| formula | space group | functional | mean Bader basin volume (Cu) [Å³] | mean Bader basin volume (Au) [Å³] | mean Bader basin volume (F) [Å³] |
|---|---|---|---|---|---|
| Au2CuF8 | P2_1/c | r2SCAN+U | 9.0 | 17.0 | 13.5 |